With r²SCAN+rVV10 on rev-vdW-DF2 geometries, we obtain for an ordered monolayer of the sulfonic acid C6H6O3S (R-SO3H → RSO3* + H*, R = phenyl, H* on a surface anion) on bare rutile GeO2(110) (4.2 molecules per nm², 3 per cell) (remark: this kind of calculation missed its lab check; sensitive to the slab's thickness; such changes were mostly too negative; not every molecule is bonded to the surface; protons moved, so the layer isn't quite the equation's product) a change in work function on coating (the step in the vacuum level, with no band bending) of -2.65 eV.
With optB88-vdW on rev-vdW-DF2 geometries, we obtain for an ordered monolayer of the phosphonic acid C6H6F9O3P (R-PO(OH)2 → RPO3H* + ½ H2, R = 1H,1H,2H,2H-perfluorohexyl) on unmodified aluminum (111) (2.42 molecules/nm², 1 per cell) (remark: this kind of calculation missed its lab check; such changes were mostly too negative; noisy by about 0.05 eV; a thicker slab binds a little more weakly) a change in work function on coating of -0.67 eV.
Calculations on an ordered monolayer of the phosphonic acid C18H39O3P (R-PO(OH)2 → RPO3H* + H*, R = octadecyl, H* on a surface anion) on clean β-Ga2O3(010) (4.37 molecules/nm², 3 per cell) with rev-vdW-DF2 (remark: this kind of calculation missed its lab check; such changes were mostly too negative; protons moved, so the layer isn't quite the equation's product) yield a change in work function on coating (the step in the vacuum level, with no band bending) of -1.13 eV.
With r²SCAN+rVV10 on rev-vdW-DF2 geometries, we obtain for an ordered monolayer of the sulfonic acid C12H26O3S (R-SO3H → RSO3* + ½ H2, R = dodecyl) on unmodified nickel (111) (4.81 molecules/nm², 1 per cell) (remark: this kind of calculation missed its lab check; such changes were mostly too negative) a change in work function on coating of -0.36 eV.